{"compound": "SiF adlayer on the Si-terminated NiSi2(111) surface", "system": "slab cell with a surface area of 1.15 nm²", "method": "optB88-vdW//rev-vdW-DF2", "remark": "not checked against measurements; lies above a mixture of thinner and denser layers in rev-vdW-DF2", "mean formation energy per adsorbate (2.6 per nm², against HF(g), SiH4(g) and H2(g)) [eV]": -1.35}
{"compound": "adlayer of dmap on Ni(111)", "system": "1.32 nm² cell, dmap: 1-dimethylamino-2-propoxide", "method": "RPBE//rev-vdW-DF2", "remark": "not checked against measurements", "mean formation energy per adsorbate (0.8 per nm², against CH4(g), H2O(g), NH3(g) and H2(g)) [eV]": 5.92, "mean formation energy per adsorbate (1.5 per nm², against CH4(g), H2O(g), NH3(g) and H2(g)) [eV]": 6.12, "mean formation energy per adsorbate (2.3 per nm², against CH4(g), H2O(g), NH3(g) and H2(g)) [eV]": 6.37, "mean formation energy per adsorbate (3.0 per nm², against CH4(g), H2O(g), NH3(g) and H2(g)) [eV]": 6.57, "mean formation energy per adsorbate (3.8 per nm², against CH4(g), H2O(g), NH3(g) and H2(g)) [eV]": 6.75}
{"compound": "atomic H adlayer on the Si/Ti-terminated C54-TiSi2(131) surface (a < b < c)", "system": "slab cell with a surface area of 1.11 nm²", "method": "rev-vdW-DF2", "remark": "not checked against measurements", "mean formation energy per adsorbate (0.9 per nm², against H2(g)) [eV]": -0.24, "mean formation energy per adsorbate (2.7 per nm², against H2(g)) [eV]": -0.22, "mean formation energy per adsorbate (5.4 per nm², against H2(g)) [eV]": -0.19, "mean formation energy per adsorbate (8.1 per nm², against H2(g)) [eV]": -0.19, "mean formation energy per adsorbate (10.9 per nm², against H2(g)) [eV]": -0.19, "mean formation energy per adsorbate (13.6 per nm², against H2(g)) [eV]": -0.18}
{"compound": "C-covered Ti5Si3(0001) surface with Si/Ti termination (atomic C adlayer)", "system": "slab cell with a surface area of 1.44 nm²", "method": "rev-vdW-DF2", "remark": "not checked against measurements; the surface itself rearranges; the program warned about an electronic state", "mean formation energy per adsorbate (4.2 per nm², against CH4(g) and H2(g)) [eV]": 0.04, "mean formation energy per adsorbate (8.3 per nm², against CH4(g) and H2(g)) [eV]": 0.86}
{"compound": "an adlayer of acac on Ni/Si-terminated NiSi(111)", "system": "1.16 nm² cell, acac: acetylacetonate", "method": "rev-vdW-DF2", "remark": "not checked against measurements; lies above a mixture of thinner and denser layers in rev-vdW-DF2", "mean formation energy per adsorbate (3.5 per nm², against CH4(g), H2O(g) and H2(g)) [eV]": 4.02}
{"compound": "an adlayer of CH2CHCH2 on Pt(111)", "system": "1.29 nm² cell", "method": "RPBE//rev-vdW-DF2", "remark": "a forced packing, past saturation", "mean formation energy per adsorbate (7.0 per nm², against CH4(g) and H2(g)) [eV]": 4.42}
{"compound": "adlayer of atomic Ni on Ni-terminated δ-Ni2Si(100) (axes b < a < c)", "system": "slab cell with a surface area of 1.05 nm²", "method": "r2SCAN+rVV10//rev-vdW-DF2", "remark": "not checked against measurements; may include the slab's own magnetism", "mean formation energy per adsorbate (1.0 per nm², against Ni(s)) [eV]": 0.17, "mean formation energy per adsorbate (22.9 per nm², against Ni(s)) [eV]": 0.20}
{"compound": "Cl overlayer of adatoms on Si-terminated NbSi2(10-12)", "system": "slab cell with a surface area of 1.53 nm²", "method": "r2SCAN+rVV10//rev-vdW-DF2", "remark": "not checked against measurements; the surface itself rearranges; at best metastable in rev-vdW-DF2; may be far too high, as forms that rebuild the surface were set aside", "mean formation energy per adsorbate (13.0 per nm², against Cl2(g)) [eV]": -1.49}
{"compound": "atomic oxygen adsorbate layer on the Sc/Si-terminated ScSi(010) slab (bulk cell with c < a < b)", "system": "slab cell with a surface area of 1.16 nm²", "method": "optB88-vdW//rev-vdW-DF2", "remark": "not checked against measurements; the program warned about an electronic state", "mean formation energy per adsorbate (0.9 per nm², against O2(g)) [eV]": -4.14}
{"compound": "adlayer of CoCp on Co/Si-terminated CoSi(100)", "system": "slab cell with a surface area of 1.17 nm²", "method": "r2SCAN+rVV10//rev-vdW-DF2", "remark": "not checked against measurements; a forced packing, past saturation; the energy of spin polarization is rev-vdW-DF2's; the slab's lower magnetic state isn't used", "mean formation energy per adsorbate (5.1 per nm², against Co(s), CH4(g) and H2(g)) [eV]": 6.67}
{"compound": "CH* on Co(0001)", "system": "slab cell with a surface area of 0.85 nm²", "method": "r2SCAN+rVV10//rev-vdW-DF2", "remark": "not checked against measurements; its magnetic state may differ from rev-vdW-DF2's", "mean formation energy per adsorbate (4.7 per nm², against CH4(g) and H2(g)) [eV]": 1.41, "mean formation energy per adsorbate (7.1 per nm², against CH4(g) and H2(g)) [eV]": 1.41, "mean formation energy per adsorbate (10.6 per nm², against CH4(g) and H2(g)) [eV]": 1.47, "mean formation energy per adsorbate (14.1 per nm², against CH4(g) and H2(g)) [eV]": 1.60, "mean formation energy per adsorbate (16.5 per nm², against CH4(g) and H2(g)) [eV]": 1.66}
{"compound": "an adlayer of atomic Al on Al/Co-terminated CoAl(110)", "system": "0.91 nm² cell", "method": "rev-vdW-DF2", "remark": "not checked against measurements", "mean formation energy per adsorbate (1.1 per nm², against Al(s)) [eV]": -0.56, "mean formation energy per adsorbate (4.4 per nm², against Al(s)) [eV]": -0.57, "mean formation energy per adsorbate (6.6 per nm², against Al(s)) [eV]": -0.58, "mean formation energy per adsorbate (8.8 per nm², against Al(s)) [eV]": -0.57, "mean formation energy per adsorbate (11.0 per nm², against Al(s)) [eV]": -0.55, "mean formation energy per adsorbate (13.2 per nm², against Al(s)) [eV]": -0.53}
{"compound": "an adlayer of MoCp on Si-terminated tetragonal MoSi2(112)", "system": "1.65 nm² cell", "method": "rev-vdW-DF2", "remark": "not checked against measurements; a forced packing, past saturation", "mean formation energy per adsorbate (4.2 per nm², against Mo(s), CH4(g) and H2(g)) [eV]": 4.38, "mean formation energy per adsorbate (4.8 per nm², against Mo(s), CH4(g) and H2(g)) [eV]": 4.95}
{"compound": "adlayer of TiCp on Si-terminated TiSi(210) (axes b < c < a)", "system": "slab cell with a surface area of 0.97 nm²", "method": "r2SCAN+rVV10//rev-vdW-DF2", "remark": "not checked against measurements", "mean formation energy per adsorbate (1.0 per nm², against Ti(s), CH4(g) and H2(g)) [eV]": 4.66}
{"compound": "adlayer of atomic Ru on Ru/Si-terminated CsCl-type RuSi(110)", "system": "slab cell with a surface area of 0.97 nm²", "method": "optB88-vdW//rev-vdW-DF2", "remark": "not checked against measurements; the program warned about an electronic state", "mean formation energy per adsorbate (16.5 per nm², against Ru(s)) [eV]": 0.69}
{"compound": "CH2CHCH2* on Mo(321)", "system": "slab cell with a surface area of 1.11 nm²", "method": "rev-vdW-DF2", "remark": "a forced packing, past saturation", "mean formation energy per adsorbate (8.1 per nm², against CH4(g) and H2(g)) [eV]": 2.85}